{"formula": "YMgSb", "sg": "I4/mmm", "xc": "r²SCAN+rVV10", "unscreened Drude plasma energy [eV]": 3.73, "unscreened plasma energy (minimum over polarisation directions) [eV]": 1.80, "lowest-energy plasmon [eV]": 14.29, "opaque-surface solar absorptance α_sol [%]": 52, "VLT (10 nm film) [%]": 36, "energy width ΔE of the hyperbolic window [eV]": 0.12}
{"formula": "In3Lu5", "sg": "P63/mcm", "xc": "r²SCAN", "unscreened Drude plasma energy [eV]": 2.02, "unscreened plasma energy (minimum over polarisation directions) [eV]": 1.94, "lowest-energy plasmon [eV]": 13.08, "plasmonic FOM (−Re ε/Im ε) at 633 nm": 0.15, "opaque-surface solar absorptance α_sol [%]": 44, "VLT (10 nm film) [%]": 29}
{"formula": "Al5Rh3Mg2", "sg": "C2/c", "xc": "r²SCAN", "unscreened Drude plasma energy [eV]": 3.18, "unscreened plasma energy (minimum over polarisation directions) [eV]": 2.62, "lowest-energy plasmon [eV]": 17.53, "plasmonic FOM (−Re ε/Im ε) at 633 nm": 0.12, "opaque-surface solar absorptance α_sol [%]": 41, "VLT (10 nm film) [%]": 28}
{"formula": "RhCu5Zn6", "sg": "Cmmm", "xc": "r²SCAN", "unscreened Drude plasma energy [eV]": 6.34, "unscreened plasma energy (minimum over polarisation directions) [eV]": 5.75, "lowest-energy plasmon [eV]": 13.23, "plasmonic FOM (−Re ε/Im ε) at 633 nm": 1.4, "opaque-surface solar absorptance α_sol [%]": 25, "VLT (10 nm film) [%]": 39}
{"formula": "WTi3", "sg": "Fm-3m", "xc": "r²SCAN", "unscreened Drude plasma energy [eV]": 6.12, "lowest-energy plasmon [eV]": 10.06, "opaque-surface solar absorptance α_sol [%]": 41, "VLT (10 nm film) [%]": 29, "avg. Im ε_inter for λ from 800 to 2500 nm": 24}
{"formula": "Cu2NdGe2", "sg": "I4/mmm", "xc": "r²SCAN", "unscreened Drude plasma energy [eV]": 5.16, "lowest-energy plasmon [eV]": 15.41, "plasmonic FOM (−Re ε/Im ε) at 633 nm": 0.05, "opaque-surface solar absorptance α_sol [%]": 45, "VLT (10 nm film) [%]": 29, "energy width ΔE of the hyperbolic window [eV]": 0.00}
{"formula": "InAuNd", "sg": "P-62m", "xc": "r²SCAN", "unscreened Drude plasma energy [eV]": 3.16, "unscreened plasma energy (minimum over polarisation directions) [eV]": 2.10, "lowest-energy plasmon [eV]": 12.35, "opaque-surface solar absorptance α_sol [%]": 43, "VLT (10 nm film) [%]": 23, "energy width ΔE of the hyperbolic window [eV]": 0.16}
{"formula": "In2IrY8", "sg": "C2/m", "xc": "r²SCAN", "unscreened Drude plasma energy [eV]": 1.69, "unscreened plasma energy (minimum over polarisation directions) [eV]": 1.59, "lowest-energy plasmon [eV]": 12.45, "plasmonic FOM (−Re ε/Im ε) at 633 nm": 0.14, "opaque-surface solar absorptance α_sol [%]": 45, "VLT (10 nm film) [%]": 30}
{"formula": "Nb2CSb2", "sg": "R-3m", "xc": "r²SCAN+rVV10", "unscreened Drude plasma energy [eV]": 4.88, "unscreened plasma energy (minimum over polarisation directions) [eV]": 1.28, "lowest-energy plasmon [eV]": 17.81, "opaque-surface solar absorptance α_sol [%]": 42, "VLT (10 nm film) [%]": 20, "energy width ΔE of the hyperbolic window [eV]": 0.25}
{"formula": "AlRhRuSc", "sg": "Pmmm", "xc": "r²SCAN", "unscreened Drude plasma energy [eV]": 5.39, "unscreened plasma energy (minimum over polarisation directions) [eV]": 5.19, "lowest-energy plasmon [eV]": 16.74, "opaque-surface solar absorptance α_sol [%]": 47, "VLT (10 nm film) [%]": 29, "energy width ΔE of the hyperbolic window [eV]": 0.00}
{"formula": "PtMn2Cr", "sg": "P4/mmm", "xc": "r²SCAN", "unscreened Drude plasma energy [eV]": 4.46, "unscreened plasma energy (minimum over polarisation directions) [eV]": 3.81, "lowest-energy plasmon [eV]": 11.41, "opaque-surface solar absorptance α_sol [%]": 44, "VLT (10 nm film) [%]": 16, "energy width ΔE of the hyperbolic window [eV]": 0.09}
{"formula": "Au2PdNa6", "sg": "R-3m", "xc": "r²SCAN", "unscreened Drude plasma energy [eV]": 4.06, "unscreened plasma energy (minimum over polarisation directions) [eV]": 3.38, "lowest-energy plasmon [eV]": 7.34, "plasmonic FOM (−Re ε/Im ε) at 633 nm": 1.0, "opaque-surface solar absorptance α_sol [%]": 37, "VLT (10 nm film) [%]": 52}
{"formula": "InRhLa2", "sg": "Cmcm", "xc": "r²SCAN", "unscreened Drude plasma energy [eV]": 3.24, "unscreened plasma energy (minimum over polarisation directions) [eV]": 1.88, "lowest-energy plasmon [eV]": 11.54, "opaque-surface solar absorptance α_sol [%]": 46, "VLT (10 nm film) [%]": 30, "energy width ΔE of the hyperbolic window [eV]": 0.00}
{"formula": "Pd3EuB", "sg": "Pm-3m", "xc": "r²SCAN", "unscreened Drude plasma energy [eV]": 2.99, "unscreened plasma energy (minimum over polarisation directions) [eV]": 2.82, "opaque-surface solar absorptance α_sol [%]": 46, "VLT (10 nm film) [%]": 25, "avg. Im ε_inter for λ from 800 to 2500 nm": 26}
{"formula": "PdNbSe5", "sg": "Cmcm", "xc": "r²SCAN+rVV10", "unscreened Drude plasma energy [eV]": 3.30, "unscreened plasma energy (minimum over polarisation directions) [eV]": 0.56, "lowest-energy plasmon [eV]": 20.30, "opaque-surface solar absorptance α_sol [%]": 51, "VLT (10 nm film) [%]": 36, "energy width ΔE of the hyperbolic window [eV]": 0.41}
{"formula": "Cu2LaSiP", "sg": "I4mm", "xc": "r²SCAN", "unscreened Drude plasma energy [eV]": 3.48, "unscreened plasma energy (minimum over polarisation directions) [eV]": 2.89, "lowest-energy plasmon [eV]": 15.01, "opaque-surface solar absorptance α_sol [%]": 50, "VLT (10 nm film) [%]": 25, "energy width ΔE of the hyperbolic window [eV]": 0.00}
{"formula": "GaZnSc", "sg": "P63/mmc", "xc": "r²SCAN", "unscreened Drude plasma energy [eV]": 4.36, "unscreened plasma energy (minimum over polarisation directions) [eV]": 3.84, "lowest-energy plasmon [eV]": 14.18, "plasmonic FOM (−Re ε/Im ε) at 633 nm": 0.02, "opaque-surface solar absorptance α_sol [%]": 45, "VLT (10 nm film) [%]": 33}
{"formula": "AlZnCa4", "sg": "P4/mmm", "xc": "r²SCAN", "unscreened Drude plasma energy [eV]": 4.04, "unscreened plasma energy (minimum over polarisation directions) [eV]": 3.98, "lowest-energy plasmon [eV]": 10.55, "plasmonic FOM (−Re ε/Im ε) at 633 nm": 1.2, "opaque-surface solar absorptance α_sol [%]": 32, "VLT (10 nm film) [%]": 54}
{"formula": "Mg3Pd2Ga9", "sg": "Immm", "xc": "r²SCAN", "unscreened Drude plasma energy [eV]": 5.09, "unscreened plasma energy (minimum over polarisation directions) [eV]": 4.60, "lowest-energy plasmon [eV]": 14.39, "plasmonic FOM (−Re ε/Im ε) at 633 nm": 0.34, "opaque-surface solar absorptance α_sol [%]": 32, "VLT (10 nm film) [%]": 12}
{"formula": "RuWTa3", "sg": "Cmcm", "xc": "r²SCAN", "unscreened Drude plasma energy [eV]": 4.43, "unscreened plasma energy (minimum over polarisation directions) [eV]": 3.63, "opaque-surface solar absorptance α_sol [%]": 39, "VLT (10 nm film) [%]": 11, "avg. Im ε_inter for λ from 800 to 2500 nm": 36}
{"formula": "Zn2Au2Rh", "sg": "Cmmm", "xc": "r²SCAN", "unscreened Drude plasma energy [eV]": 5.87, "unscreened plasma energy (minimum over polarisation directions) [eV]": 5.47, "plasmonic FOM (−Re ε/Im ε) at 633 nm": 0.65, "opaque-surface solar absorptance α_sol [%]": 34, "VLT (10 nm film) [%]": 31, "energy width ΔE of the hyperbolic window [eV]": 0.00}
{"formula": "CaLaY2As4", "sg": "P2/m", "xc": "r²SCAN+rVV10", "unscreened Drude plasma energy [eV]": 2.79, "unscreened plasma energy (minimum over polarisation directions) [eV]": 2.55, "lowest-energy plasmon [eV]": 15.58, "opaque-surface solar absorptance α_sol [%]": 64, "VLT (10 nm film) [%]": 54, "energy width ΔE of the hyperbolic window [eV]": 0.00}
{"formula": "ZrPoS", "sg": "P3m1", "xc": "r²SCAN+rVV10", "unscreened Drude plasma energy [eV]": 1.68, "unscreened plasma energy (minimum over polarisation directions) [eV]": 0.43, "lowest-energy plasmon [eV]": 6.95, "opaque-surface solar absorptance α_sol [%]": 57, "VLT (10 nm film) [%]": 51, "energy width ΔE of the hyperbolic window [eV]": 0.02}
{"formula": "ZrTi2Si", "sg": "Cmcm", "xc": "r²SCAN", "unscreened Drude plasma energy [eV]": 3.16, "unscreened plasma energy (minimum over polarisation directions) [eV]": 2.01, "lowest-energy plasmon [eV]": 6.08, "plasmonic FOM (−Re ε/Im ε) at 633 nm": 0.02, "opaque-surface solar absorptance α_sol [%]": 45, "VLT (10 nm film) [%]": 26}